Computed values

With GGA-PBEsol, we obtain for a (10-10) slab of InSbTe2 [R-3m] (film thickness 7.7 Å) an electron affinity of 4.07 eV. With HISS, we obtain for a (1 0 0) slab of RbBi2Br7 [P-1] (film thickness 14.7 Å) an electron affinity of 3.97 eV. Calculations on an isolated sheet of Pb2CdI6 [P-31m] (1 monolayer) with LDA yield an electron affinity of 4.08 eV. Calculations on a (0 1 0) slab of Cs2Al2P2S [C2/m] (film thickness 9.9 Å) with TM yield an electron affinity of 1.91 eV. Calculations on a sheet of Bi4Sb2S2Te7 [P1] (2 layers) with LDA (remark: doubtful) yield an electron affinity of 5.11 eV. With optPBE-vdW, we obtain for a (1 0 0) slab of Pb3Sn2S3Se2 [I4mm] (film thickness 8.4 Å) an electron affinity of 3.72 eV. With GGA-PBEsol, we obtain for a (11-20) slab of LaAuO [R-3m] (film thickness 10.1 Å) an electron affinity of 2.89 eV. With LDA, we obtain for the (100) surface of Cd5S4Se [I-4] (9.3 Å film) an electron affinity of 4.89 eV. With BEEF-vdW, we obtain for a (10-10) slab of SrSiV2O8 [P-3] (film thickness 9.2 Å) an electron affinity of 5.79 eV. Calculations on a (3 1 1) slab of cubic calcium fluoride (film thickness 16.3 Å) with HSE yield an electron affinity of 1.20 eV. With r²SCAN+D4, we obtain for an isolated sheet of LiCN4H2O [P-1] (2L) an electron affinity of 1.38 eV. With N12-SX, we obtain for a (0 0 1) slab of RbHgBr3 [C2/m] (film thickness 20.4 Å) an electron affinity of 3.42 eV. With r²SCAN, we obtain for a (11-20) slab of Li2Ba2PSb [P-6m2] (film thickness 4.7 Å) an electron affinity of 1.70 eV. With r²SCAN, we obtain for the (110) surface of RbSnCl2I [P-1] (13.8 Å film) an electron affinity of 3.04 eV. With r²SCAN+rVV10, we obtain for the (100) surface of Ag2GaBO4 [I-4] (7.3 Å film) an electron affinity of 4.59 eV. Calculations on the (010) surface of Cu3Nb2O8 [P-1] (4.8 Å film) with GGA-PBEsol (remark: not the ground state) yield an electron affinity of 7.43 eV. With SCAN, we obtain for a (0 0 1) slab of alpha-magnesium sesquicarbide (film thickness 9.3 Å) an electron affinity of 2.47 eV. Calculations on a (11-20) slab of FrKCl2 [R-3m] (film thickness 4.7 Å) with HSE yield an electron affinity of 1.19 eV. Calculations on a (0 1 0) slab of Mg2ZnO3 [Ama2] (film thickness 7.9 Å) with HISS yield an electron affinity of 2.63 eV. With LAK, we obtain for an isolated sheet of Sb2SeTe2 [P-1] (1 monolayer) an electron affinity of 4.12 eV. Calculations on a (1 1 0) slab of Sr4CaO5 [I4/m] (film thickness 16.9 Å) with vdW-DF yield an electron affinity of 0.35 eV. With rVV10, we obtain for an isolated sheet of WMo2S4Te2 [Cm] (2L) an electron affinity of 4.05 eV. Calculations on a (1 0 0) slab of trirutile LiNbWO6 (film thickness 4.7 Å) with optB88-vdW yield an electron affinity of 4.24 eV. With r²SCAN, we obtain for a (11-20) slab of LaYBi2 [R-3m] (film thickness 4.5 Å) an electron affinity of 3.31 eV.